Simulation summary

rev-vdW-DF2 run on Bi₇La₃, thin film exposing the (010) face, t ≈ 13 Å, outermost Bi atoms replaced with As finished: calculated band gap Eg = 0.00 eV
HSE06 run on H₃OBr, 2D form finished: unit-cell parameter a = 5.020 angstrom, thickness d from the bottommost to the topmost atom = 1.040 angstrom